[HSE06 with spin–orbit coupling] junction between InGaAs (In content 93.75%) and In0.9375Al0.0625As0.3125P0.6875, coherently strained to (001)-oriented In0.4375Ga0.5625As: ΔEc (In0.9375Al0.0625As0.3125P0.6875 relative to In0.9375Ga0.0625As) = 0.408 eV, ΔEv (In0.9375Ga0.0625As relative to In0.9375Al0.0625As0.3125P0.6875) = 0.402 eV, calculated energy gap of In0.9375Ga0.0625As = 0.349 eV, calculated energy gap of In0.9375Al0.0625As0.3125P0.6875 = 1.16 eV